DFT results

| Compound | Space group | Theory | Remark | Bulk over shear modulus | Longitudinal sound speed [km/s] | Transverse sound speed [km/s] | Mean sound speed [km/s] | Debye temperature [K] | Minimum lattice thermal conductivity [W/(m K)] |
|---|---|---|---|---|---|---|---|---|---|
| orthorhombic ScNi6In6 | No. 71 | DFT-r2SCAN | metallic, and in good metals electrons carry most of the heat | 2.22 | 4.79 | 2.54 | 2.84 | 335 | 0.86 |
| C6H6Cl2KNO3S | P21/c | r2SCAN+rVV10 | - | 2.19 | 3.71 | 1.98 | 2.21 | 285 | 0.80 |
| rhombohedral Y8GeP3S4 | No. 166 | DFT-r2SCAN | metallic, and in good metals electrons carry most of the heat | 1.45 | 6.04 | 3.62 | 4.01 | 423 | 0.93 |
| monoclinic BaSbF | No. 11 | r2SCAN+rVV10 | metallic, and in good metals electrons carry most of the heat | 2.31 | 3.60 | 1.89 | 2.11 | 205 | 0.44 |